Q: What does HSE06 give for the (11-20) surface of InBiTe2 (R3m) (13.1 Å film)?
A: The calculated band gap is 1.06 eV.

Q: What does HSE06 give for the (10-10) surface of La2Zn6Ge3 (P-62m) (19.7 Å film)?
A: The calculated band gap is 0.00 eV.